We ran PBEsol+DMFT on Ca2Co3Au (R-3m) and found that its largest lasting moment of a d shell in the paramagnet is 0.950 μB, its largest instantaneous moment of a d shell is 1.592 μB and its mass enhancement of the quasiparticles is 3.363.
We ran PBEsol+DMFT on Hf<sub>2</sub>Mn (I4/mmm) (in the Ta<sub>2</sub>Mn lattice) and found that its largest lasting moment of a d shell in the paramagnet is 0.401 μB, its largest instantaneous moment of a d shell is 1.796 μB and its mass enhancement of the quasiparticles is 1.218.